Computed values

Task: estimate the r²SCAN+rVV10 result for a Cl atom (bonded to 2 Al of the surface) of the adsorbed product of the step TiCl4 → TiCl3* + Cl* on bare AlN(10-10) (coverage 1.08 per nm²) (remark: the product may have lower forms).
Answer: minimum Cl–Al bond distance to the substrate 2.33 Å, longest adsorbate–surface Cl–Al bond 2.49 Å and perpendicular height above the outermost heavy atom of the adsorbate-free substrate 1.9 Å